Calculated properties

| Crystal | System | Theory | Remark | Result |
|---|---|---|---|---|
| a-HfO2 with 6.7 F/nm² | reaction HfCl4 → HfCl3* + Cl* at a full inhibitor layer of aniline (bound by aniline → aniline*; 3.3 per nm²), less one molecule per cell,, 1.19 nm² surface unit cell | r2SCAN+rVV10 | not checked against measurements; a lower path may exist; one patch of a glass that a learned potential made; the slab has a lower form; the top may be a constrained point on the way into the layer; the top of the way in, as none of the reaction's own was located | transition-state energy relative to the separated reactants -0.72 eV; ΔE‡ shift of the TS level by the inhibitor (inhibited − uninhibited, best site on each) 0.71 eV |
| W(110)-(2×1)-O (0.5 ML, threefold hollow sites) | reaction Hf(NMe2)4 → C8H23HfN4* + H* (by C-H scission, on the surface's metal atoms; Hf(NMe2)4 = tetrakis(dimethylamido)hafnium) at a full inhibitor layer of butanethiol (bound by BuSH → C4H9S* + ½ H2; 5.3 per nm²), less one molecule per cell,, 1.70 nm² surface unit cell | rev-vdW-DF2//r2SCAN+rVV10 | not checked against measurements; a product has no bond to the surface, and might desorb; the reference layer relaxed to a lower form | ΔE, separated reactants → adsorbed products 0.56 eV |
| bare TiN(100) slab | Mo(CO)6 adsorbed on a full inhibitor layer of (dimethylamino)dimethyl(octyl)silane (bound by SiMe2(nOct)(NMe2) → SiC12H28N* + ½ H2; 1.1 per nm²), less one molecule per cell,, 1.78 nm² surface unit cell | transition-state theory on optB88-vdW//r2SCAN+rVV10 | not checked against measurements; its electronic state is in doubt; with estimated vibrations | Arrhenius activation energy of molecular desorption at 250 °C 1.61 eV; 150 °C rate constant for desorption as the intact molecule, as log10(k/s⁻¹) -0.3; 250 °C rate constant for desorption as the intact molecule, as log10(k/s⁻¹) 3.4; 350 °C rate constant for desorption as the intact molecule, as log10(k/s⁻¹) 5.9 |
| Ru(0001) (clean surface) | reaction HfCp(NMe2)3 → Hf(C5H5)(NMe2)2* + NMe2* (HfCp(NMe2)3 = (cyclopentadienyl)tris(dimethylamido)hafnium) at a full inhibitor layer of 1-octanethiol (bound by OctSH → C8H17S* + ½ H2; 5.7 per nm²), less one molecule per cell,, supercell area 1.57 nm², p_gas = 10 Pa | transition-state theory on r2SCAN+rVV10 | not checked against measurements; from a constrained structure, not a true saddle; the inhibitors move aside, over an unknown barrier; the reference layer relaxed to a lower form; with estimated vibrations | log10 of the prefactor of the reaction from the adsorbed state in s⁻¹ at 250 °C 8.4; log10 of the first-order rate constant for reaction of the adsorbed species, in s⁻¹, at 250 °C -45.8 |
| bare TiN(100) vs. a-HfO2, σ(OH) = 6.7 nm⁻² | initial uptake of diethylzinc with no inhibitor, gas-phase precursor at a pressure of 10 Pa | transition-state theory on optB88-vdW//r2SCAN+rVV10 (no better than guessing on published processes) | r2SCAN+rVV10 missed its lab check on sticking probabilities; first steps on ideal surfaces, not a film's selectivity; one patch of a glass that a learned potential made; the limits are for a further step that takes 1 s or no time; this approach missed its lab check on selectivity; uptake on TiN(100) may be too high | lower bound on log₁₀(r_TiN(100)/r_HfO2) at 150 °C -10.9; lower bound on log₁₀(r_TiN(100)/r_HfO2) at 250 °C -8.7; lower bound on log₁₀(r_TiN(100)/r_HfO2) at 350 °C -7.2; log10(r_TiN(100)/r_HfO2) upper bound (150 °C) -4.9; log10(r_TiN(100)/r_HfO2) upper bound (250 °C) -3.7; log10(r_TiN(100)/r_HfO2) upper bound (350 °C) -2.8 |
| amorphous InGaZnO4 with 6.9 OH/nm² | reaction HfCp(NMe2)3 → Hf(C5H5)(NMe2)2* + NMe2* (with further changes of bonds; HfCp(NMe2)3 = (cyclopentadienyl)tris(dimethylamido)hafnium), supercell area 1.16 nm², p_gas = 10 Pa | transition-state theory on r2SCAN+rVV10 | this method missed its lab check on sticking probabilities; a lower path may exist; crowded by its periodic images; one patch of a glass that a learned potential made; the slab has a lower form; with estimated vibrations | log10 of the prefactor of the reaction from the adsorbed state in s⁻¹ at 250 °C 13.4; log10 of the first-order rate constant for reaction of the adsorbed species, in s⁻¹, at 250 °C 2.0 |
| amorphous SiO2 with 4.1 OH per nm² | reaction O-H* + Ru(EtCp)(dmpd) → O-Ru(EtCp)* + Hdmpd (Ru(EtCp)(dmpd) = (2,4-dimethylpentadienyl)(ethylcyclopentadienyl)ruthenium) at a full inhibitor layer of (dimethylamino)trimethylsilane (bound by SiMe3(NMe2) + H* → SiC3H9* + C2H7N; 2.8 per nm²), less one molecule per cell,, 1.45 nm² cell, gas at 10 Pa | transition-state theory on ωB97M-V//r2SCAN+rVV10 | not checked against measurements; from a constrained structure, not a true saddle; one patch of a glass that a learned potential made; the slab has a lower form; the top may be a constrained point on the way into the layer; with estimated vibrations | common logarithm of the net per-site reaction rate in s⁻¹ at 150 °C, competition from other reactions ignored -12.9; common logarithm of the net per-site reaction rate in s⁻¹ at 250 °C, competition from other reactions ignored -10.9; common logarithm of the net per-site reaction rate in s⁻¹ at 350 °C, competition from other reactions ignored -9.4 |
| bare Cu(111) | H2 adsorbed on a full inhibitor layer of butanoic acid (bound by nPrCOOH → C4H7O2* + ½ H2; 6.1 per nm²), 1.48 nm² cell | r2SCAN+rVV10 | - | adsorption-induced dipole moment per cell, positive if its positive end points away from the surface 0.03 e Å; adsorption-induced work function change -0.03 eV; ΔE_ZPE of adsorption 0.14 eV; ΔS_ads^harm at 250 °C, 1 bar -117 J/(mol K) |
| Si0.5Ge0.5(100)-(2×1), with one H on each dimer atom | reaction Ge-H* + HfCp(NMe2)3 → Ge-Hf(C5H5)(NMe2)2* + HNMe2 (HfCp(NMe2)3 = (cyclopentadienyl)tris(dimethylamido)hafnium), 1.22 nm² cell, gas at 10 Pa | transition-state theory on HSE06-D3(BJ)//r2SCAN+rVV10 | r2SCAN+rVV10 missed its lab check on sticking probabilities; one random arrangement of the alloy | Arrhenius activation energy at 250 °C, relative to the adsorbed state 0.30 eV; log10 of the first-order rate constant for reaction of the adsorbed species, in s⁻¹, at 250 °C 9.7; log10 of the rate constant of the reverse reaction in s⁻¹ at 250 °C 9.7; decadic logarithm of the reaction probability per incident molecule at 250 °C -2.3 |
| amorphous MoO3, OH coverage 4.1 nm⁻² (native MoOx model) | tetrakis(dimethylamido)hafnium adsorbed on a full inhibitor layer of butylphosphonic acid (bound by BuPO3H2 + OH* → PC4H10O3* + H2O; 3.4 per nm²), less one molecule per cell,, supercell area 1.46 nm², p_gas = 10 Pa | transition-state theory on rev-vdW-DF2//r2SCAN+rVV10 | not checked against measurements; its electronic state is in doubt; may be too low, as electrons probably enter the slab's coarsely sampled conduction band; one patch of a glass that a learned potential made; the reference layer relaxed to a lower form; with estimated vibrations | log10 of the equilibrium site occupancy (fraction of sites) by the intact molecule at 250 °C, neglecting reactions -2.3 |
| hydroxylated monoclinic ZrO2(-111), with 4.5 bridging OH per nm² | reaction [C5H7O2]* + Zr(NMe2)4 → NMe2* + [C5H7O2]Zr(NMe2)3* (Zr(NMe2)4 = tetrakis(dimethylamido)zirconium) at a full inhibitor layer of acetylacetone (enol) (bound by Hacac + OH* → C5H7O2* + H2O; 3.0 per nm²), 1.33 nm² cell | r2SCAN+rVV10 | not checked against measurements; other bonds change too | ΔE, separated reactants → adsorbed products 1.59 eV |
| OH/H-terminated Si(100)-(2×1) (one of each per dimer, all OH on the same side of the dimer row) | tricarbonyl(trimethylenemethane)ruthenium adsorbed, supercell area 1.18 nm², p_gas = 10 Pa | transition-state theory on optB88-vdW//r2SCAN+rVV10 | not checked against measurements | log10 of the equilibrium site occupancy (fraction of sites) by the intact molecule at 250 °C, neglecting reactions -7.7 |
| Mo(110)-(2×1)-O (0.5 ML, threefold hollow sites) | reaction Hf(NMe2)4 → C8H23HfN4* + H* (by C-H scission, on the surface's metal atoms; Hf(NMe2)4 = tetrakis(dimethylamido)hafnium) at a full inhibitor layer of aniline (bound by aniline → C6H6N* + ½ H2; 3.9 per nm²), 1.82 nm² surface unit cell | r2SCAN+rVV10 | the inhibitors move aside, over an unknown barrier | QTAIM charge of the reacting C atom at the transition state 0.60 e; QTAIM charge of the reacting H atom at the transition state -0.32 e |
| wurtzite CoO(0001) with 5.7 bridging OH per nm² (a model of cobalt's native oxide) | reaction Mo(cht)(CO)3 → Mo(cht)(CO)2* + CO (Mo(cht)(CO)3 = tricarbonyl(cycloheptatriene)molybdenum), 1.40 nm² cell, gas at 10 Pa | transition-state theory on rev-vdW-DF2//r2SCAN+rVV10 | this method missed its lab check on sticking probabilities; an approximate top, which may be no true saddle; includes a rearrangement of the surface; the adsorbed molecule has a nearly broken bond; the saddle may be that of another motion; this method nearly closes the oxide's gap | common logarithm of the net per-site reaction rate in s⁻¹ at 150 °C, competition from other reactions ignored -4.8; common logarithm of the net per-site reaction rate in s⁻¹ at 250 °C, competition from other reactions ignored -3.7; common logarithm of the net per-site reaction rate in s⁻¹ at 350 °C, competition from other reactions ignored -3.0; common logarithm of the net per-site reaction rate in s⁻¹ at 450 °C, competition from other reactions ignored -2.5 |
| β-Si3N4(0001) with 6.0 OH and 6.0 NH per nm², carrying the product of O-H* + RuCp2 → O-Ru(C5H5)* + CpH | H2 adsorbed, 1.50 nm² surface unit cell | transition-state theory on ωB97M-V//r2SCAN+rVV10 | not checked against measurements; the slab has a lower form | Arrhenius activation energy of molecular desorption at 250 °C 0.47 eV; 150 °C rate constant for desorption as the intact molecule, as log10(k/s⁻¹) 9.7; 250 °C rate constant for desorption as the intact molecule, as log10(k/s⁻¹) 10.8; 350 °C rate constant for desorption as the intact molecule, as log10(k/s⁻¹) 11.5; 450 °C rate constant for desorption as the intact molecule, as log10(k/s⁻¹) 12.0 |
| bare NiAl(110) | reaction [C6H6N]* + Ru(EtCp)2 → EtCp* + [C6H6N]Ru(EtCp) (Ru(EtCp)2 = bis(ethylcyclopentadienyl)ruthenium) at a full inhibitor layer of aniline (bound by aniline → C6H6N* + ½ H2; 4.3 per nm²), 0.92 nm² cell, gas at 10 Pa | transition-state theory on rev-vdW-DF2//r2SCAN+rVV10 | not checked against measurements; a structure isn't fully relaxed; a surface atom is drawn up, over an unknown barrier; from a constrained structure, not a true saddle; the final products' energy is unknown; with estimated vibrations | common logarithm of the net per-site reaction rate in s⁻¹ at 150 °C, competition from other reactions ignored -54.7; common logarithm of the net per-site reaction rate in s⁻¹ at 250 °C, competition from other reactions ignored -44.3; common logarithm of the net per-site reaction rate in s⁻¹ at 350 °C, competition from other reactions ignored -37.2 |
| disordered RuO2 on Ru(0001) with an OH density of 3.8 nm⁻² (ruthenium native-oxide model) | full inhibitor layer of pyridine (bound by pyridine → pyridine*), 1.57 nm² supercell, coverage of 1.9 molecules/nm² | r2SCAN+rVV10 | one more molecule would fit; one patch of a glass that a learned potential made | maximum opening diameter after the weakest-bound molecule is lost 7.8 Å; surface coverage θ from the molecules' van der Waals radii 0.42; diameter of the largest pinhole in the layer 6.2 Å; average elevation of the molecules' outermost atoms above the surface 4.4 Å |